r²SCAN+rVV10//rev-vdW-DF2 run on HCO adsorbed on Ru(0001) precovered with 1.3 dmbd per nm², 1.59 nm² cell, dmbd: 2,3-dimethylbutadiene (remark: the same calculation in rev-vdW-DF2 missed its lab check on clean surfaces; an adsorbed state may be short-lived) finished: reaction energy to form it from the gases CH₄, H₂O and H₂ = 1.30 eV
rev-vdW-DF2 run on HCOO on acac-precovered Rh(111) (1.9 acac/nm²), 1.57 nm² cell, acac: acetylacetonate (remark: this method missed its lab check on clean surfaces) finished: reaction energy to form it from the gases H₂O, CH₄ and H₂ = 1.03 eV
r²SCAN+rVV10//rev-vdW-DF2 run on Ti(N(CH3)2)Cl adsorbed on Si/Ti-terminated Ti5Si3(0001) (remark: the same calculation in rev-vdW-DF2 missed its lab check; run without spin, with rev-vdW-DF2's change with spin added; the program warned about an electronic state) finished: energy of formation from Ti(s), CH₄(g), NH₃(g), HCl(g) and H₂(g) = -2.18 eV
RPBE//rev-vdW-DF2 run on COOH adsorbed on Mo(321) with a precoverage of 9.0 CO nm⁻², slab area 1.11 × 10⁻¹⁴ cm² per cell (remark: the same calculation in rev-vdW-DF2 missed its lab check on clean surfaces; the layer rearranges into a higher form than its reference, and a lower one may exist; the layer has a lower arrangement that the search missed; the search may have missed a lower arrangement of the layer) finished: reaction energy to form it from the gases H₂O, CH₄ and H₂ = 2.10 eV, weakening of adsorption relative to the clean surface (positive if weaker) = 0.88 eV
HISS run on a Ge vacancy near the interface of SiO2 on Si0.5Ge0.5(001) strained to Si, 9.1 Å into the Si0.5Ge0.5 from interface 2, at a site bonded to 2 Ge + 2 Si, Fermi level at the VBM of Si0.5Ge0.5, against Ge (remark: one site in one model; a nearby site is lower; a lower state of another sort isn't counted; not converged with the cell's size; not checked against measurements) finished: defect formation energy in charge state -2 = 5.25 eV
r²SCAN+rVV10//rev-vdW-DF2 run on C₂H₅ adsorbed on Ir(111) with a precoverage of 2.9 CH₂CHCH₂ nm⁻², slab area 1.03 × 10⁻¹⁴ cm² per cell (remark: the same calculation in rev-vdW-DF2 missed its lab check on clean surfaces) finished: E_f (vs. CH₄(g), H₂(g)) = 0.98 eV, weakening of adsorption relative to the clean surface (positive if weaker) = 0.20 eV
HISS run on an O vacancy near the interface of amorphous Al2O3 on monolayer MoS2, 6.2 Å into the amorphous Al2O3 from interface 1, at a site bonded to 3 Al, Fermi level at the VBM of monolayer MoS2, against O2 molecules (remark: one site in one model; a nearby site is lower; a lower state of another sort isn't counted; includes a wider rearrangement of the stack; not converged with the cell's size; a lower structure may be missing; not checked against measurements) finished: defect formation energy in charge state +2 = 0.82 eV
RPBE//rev-vdW-DF2 run on W(cyclo[CCHCHCHCHCH]) adsorbed on Si-terminated tetragonal WSi2(112) precovered with 14.5 Si per nm², slab area 1.24 × 10⁻¹⁴ cm² per cell (remark: the same calculation in rev-vdW-DF2 missed its lab check on clean surfaces; the surface itself rearranges; the layer rearranges into a higher form than its reference, and a lower one may exist; the search may have missed a lower arrangement of the layer) finished: E_form (ref. W(s), CH₄(g), H₂(g)) = 7.95 eV, weakening of adsorption relative to the clean surface (positive if weaker) = 0.98 eV
optB88-vdW//rev-vdW-DF2 run on Ru(tmm)(CO) adsorbed on Al/Ru-terminated RuAl(110), tmm: trimethylenemethane (remark: the same calculation in rev-vdW-DF2 missed its lab check) finished: formation energy (reference phases: Ru(s), CH₄(g), H₂O(g), H₂(g)) = 4.55 eV
r²SCAN+rVV10//rev-vdW-DF2 run on Al(CH3CH(CH2)CH3)3Cl adsorbed on Al/Cu-terminated θ-CuAl2(101) (remark: the same calculation in rev-vdW-DF2 missed its lab check) finished: formation energy (reference phases: Al(s), CH₄(g), HCl(g), H₂(g)) = 6.13 eV
RPBE//rev-vdW-DF2 run on SiH₂CH₃ adsorbed on the Si-terminated (011) surface of MnP-type RhSi (axes b < a < c) with 12.6 Si per nm² adsorbed beforehand, slab area 1.58 × 10⁻¹⁴ cm² per cell (remark: the same calculation in rev-vdW-DF2 missed its lab check on clean surfaces; the search may have missed a lower arrangement of the layer) finished: reaction energy to form it from the gases CH₄, SiH₄ and H₂ = 0.04 eV, weakening of adsorption relative to the clean surface (positive if weaker) = 0.28 eV
r2SCAN run on N_O defect near the interface between amorphous HfO₂ and the amorphous InGaZn₄O₇ beneath it, 2.8 Å into the amorphous HfO2 from interface 2, at a site bonded to 3 Hf + 1 Zn, Fermi level at the VBM of amorphous InGaZn4O7, against N2 molecules and O2 molecules (remark: one site in one model; includes a wider rearrangement of the stack; not checked against measurements) finished: defect formation energy in charge state +3 = 2.01 eV, defect formation energy in charge state +2 = 2.66 eV
RPBE//rev-vdW-DF2 run on Ru(dmbd) adsorbed on Ru/Si-terminated CsCl-type RuSi(110) precovered with 14.4 Si per nm², 0.97 nm² cell, dmbd: 2,3-dimethylbutadiene (remark: the same calculation in rev-vdW-DF2 missed its lab check on clean surfaces) finished: E_form (ref. Ru(s), CH₄(g), H₂(g)) = 5.43 eV, weakening of adsorption relative to the clean surface (positive if weaker) = -1.29 eV
r2SCAN run on N_O defect near the interface between amorphous HfO₂ and the amorphous InGa₃Zn₂O₈ beneath it, 0.6 Å into the amorphous InGa3Zn2O8 from interface 1, at a site bonded to 1 Ga + 1 Hf + 1 Zn, Fermi level at the VBM of amorphous InGa3Zn2O8, against N2 molecules and O2 molecules (remark: one site in one model; not checked against measurements) finished: defect formation energy in charge state 0 = 4.61 eV, defect formation energy in charge state -1 = 6.23 eV
HISS run on interstitial O in the near-interface region of the Al₂O₃/GaN(0001) system, 0.0 Å into the GaN from interface 2, the N face, (000-1), of GaN against Al2O3, bonded to 3 Ga at charge +2, bonded to 3 Al at charge -2, Fermi level at the VBM of GaN, against O2 molecules (remark: one site in one model; not converged with the cell's size; not checked against measurements) finished: defect formation energy in charge state -1 = 3.29 eV
RPBE//rev-vdW-DF2 run on surface-bound Ni atom on Al-terminated NiAl(100) (remark: the same calculation in rev-vdW-DF2 missed its lab check) finished: formation energy relative to the Ni bulk phase = -0.38 eV
r²SCAN+rVV10//rev-vdW-DF2 run on Zr(CH₃NCH₂) at Al-terminated ZrAl₃(110) (D0₂₃ phase) (remark: the same calculation in rev-vdW-DF2 missed its lab check) finished: formation energy (reference phases: Zr(s), CH₄(g), NH₃(g), H₂(g)) = 1.47 eV
r²SCAN+rVV10//rev-vdW-DF2 run on carbon adatom on Si-terminated NbSi₂(101̄2) bearing 13.7 preadsorbed Si atoms per square nanometre, slab area 1.53 × 10⁻¹⁴ cm² per cell (remark: the same calculation in rev-vdW-DF2 missed its lab check on clean surfaces; the layer has a lower arrangement that the search missed) finished: E_f (vs. CH₄(g), H₂(g)) = 1.61 eV, weakening of adsorption relative to the clean surface (positive if weaker) = -0.41 eV
rev-vdW-DF2 run on CHC* on Al/Cu-terminated η2-CuAl(001), Miller indices in the b < c < a setting (remark: this method missed its lab check) finished: E_f (vs. CH₄(g), H₂(g)) = 3.58 eV
HSE06 run on V_O near the interface of HfO₂/SiO₂ on Si₀.₇₅Ge₀.₂₅(001) pseudomorphically strained to Si, 1.3 Å into the amorphous SiO2 from interface 1, the upper (001) face of Si0.75Ge0.25 against SiO2, at a site bonded to 2 Si, Fermi level at the VBM of Si0.75Ge0.25, against O2 molecules (remark: one site in one model; not checked against measurements) finished: defect formation energy in charge state 0 = 5.72 eV
r2SCAN run on O vacancy near the interface of SiO₂ on relaxed Si₀.₇₅Ge₀.₂₅(001), in a-SiO₂, 3.1 Å from interface 1, site bonded to 2 Si, E_F at the Si₀.₇₅Ge₀.₂₅ VBM, referenced to molecular O₂ (remark: one site in one model; not converged with the cell's size; not checked against measurements) finished: defect formation energy in charge state +2 = 9.12 eV
r2SCAN run on an N vacancy near the interface of Si3N4 on Si(001), 2.3 Å into the amorphous Si3N4 from interface 2, at a site bonded to 3 Si, Fermi level at the VBM of Si, against N2 molecules (remark: one site in one model; includes a wider rearrangement of the stack; the carrier is trapped on other atoms nearby; its rebonding leaves an atom further out short of a bond; not checked against measurements) finished: defect formation energy in charge state 0 = 3.56 eV
optB88-vdW//rev-vdW-DF2 run on SiH₃ adsorbed on the CH₂CHCH₂-precovered (1.7 nm⁻²), Ni/Si-terminated NiSi(111) surface, slab area 1.16 × 10⁻¹⁴ cm² per cell (remark: the same calculation in rev-vdW-DF2 missed its lab check on clean surfaces) finished: E_f (vs. SiH₄(g), H₂(g)) = -0.89 eV, weakening of adsorption relative to the clean surface (positive if weaker) = -0.01 eV
r²SCAN+rVV10//rev-vdW-DF2 run on Ta(NH3)Cp2 adsorbed on N-terminated ε-TaN(10-11) (remark: the same calculation in rev-vdW-DF2 missed its lab check) finished: formation energy (reference phases: Ta(s), CH₄(g), NH₃(g), H₂(g)) = 8.17 eV
RPBE//rev-vdW-DF2 run on atom of hydrogen bound to the silicon-terminated (101̄2) face of TaSi₂ already covered with 7.9 CH₃ units per square nanometer, slab area 1.53 × 10⁻¹⁴ cm² per cell (remark: the same calculation in rev-vdW-DF2 missed its lab check on clean surfaces; the surface itself rearranges; the layer has a lower arrangement that the search missed) finished: energy of formation from H₂(g) = -0.49 eV, weakening of adsorption relative to the clean surface (positive if weaker) = -0.27 eV
HSE06 (relaxed in HSE06) run on substitutional fluorine impurity (F_O) in amorphous In-Ga-Zn-O of composition In:Ga:Zn = 1:1:4, O site with Ga–O = 1.82 Å and Zn–O = 1.90, 1.94 Å before defect formation, E_F = E_CBM, chemical potentials from ½F₂ and ½O₂ (remark: a learned potential made the glass; not checked against measurements; one site in one model) finished: formation energy in charge state +1 = -0.55 eV
r2SCAN run on V_O defect in the interface region of Si₂N₂O on Si(001), 2.7 Å deep in amorphous Si₂N₂O measured from interface 1, site bonded to 2 Si atoms, Fermi level at the VBM of Si, O₂ molecules as reservoir (remark: one site in one model; the defect moves or rebonds away from this site; not checked against measurements) finished: defect formation energy in charge state 0 = 4.85 eV
HISS run on interstitial chlorine in amorphous gallium zinc oxide (Ga:Zn = 1:5), at a site where it rests at charge -1 as a chloride ion, with Cl bonded to Zn at 2.33 Å, Zn at 2.54 Å, Zn at 2.66 Å, Zn at 2.82 Å, Fermi level at the conduction band minimum, against ½Cl2 (remark: a learned potential made the glass; not checked against measurements; one site in one model; includes a lasting rearrangement of the glass) finished: formation energy in charge state -1 = -1.57 eV
RPBE//rev-vdW-DF2 run on Mo(CH3NCH2)(N(CH3)2) adsorbed on Si-terminated Mo3Si(110) precovered with 14.8 Si per nm², 1.35 nm² cell (remark: the same calculation in rev-vdW-DF2 missed its lab check on clean surfaces; the surface itself rearranges; the layer has a lower arrangement that the search missed) finished: formation energy (reference phases: Mo(s), CH₄(g), NH₃(g), H₂(g)) = 5.13 eV, weakening of adsorption relative to the clean surface (positive if weaker) = 0.33 eV
optB88-vdW//rev-vdW-DF2 run on SiH₂CH₃ adsorbed on the CH₃-precovered (6.8 nm⁻²), Co/Si-terminated CoSi(100) surface, slab area 1.17 × 10⁻¹⁴ cm² per cell (remark: the same calculation in rev-vdW-DF2 missed its lab check on clean surfaces; the layer rearranges into a higher form than its reference, and a lower one may exist) finished: reaction energy to form it from the gases CH₄, SiH₄ and H₂ = -0.14 eV, weakening of adsorption relative to the clean surface (positive if weaker) = 0.72 eV
HSE06 run on F occupying the oxygen site in underdense a-InGaZnO₄ (ρ = 5.24 g cm⁻³), O site with Ga–O = 1.87 Å and In–O = 2.11, 2.15 Å before defect formation, E_F = E_CBM, chemical potentials from ½F₂ and ½O₂ (remark: a learned potential made the glass; not checked against measurements; one site in one model; it settled at another place or with other bonds) finished: formation energy in charge state +1 = -0.59 eV
r2SCAN run on Si-site vacancy close to the SiO₂/Si₀.₂₅Ge₀.₇₅(001) interface with relaxed Si₀.₂₅Ge₀.₇₅, 1.0 Å into the Si0.25Ge0.75 from interface 1, at a site bonded to 1 Ge + 1 O + 2 Si, Fermi level at the VBM of Si0.25Ge0.75, against Si (remark: one site in one model; the defect moves or rebonds away from this site; its rebonding leaves an atom further out short of a bond; not converged with the cell's size; not checked against measurements) finished: defect formation energy in charge state -3 = 4.43 eV